At the GLLB-SC level, orthorhombic As1 Rh1 S1 (space group No. 29) shows a computed GLLB-SC band gap of 1.56 eV. Experiment gives As1 Rh1 S1 (phase not stated) a band gap of 1.2 eV.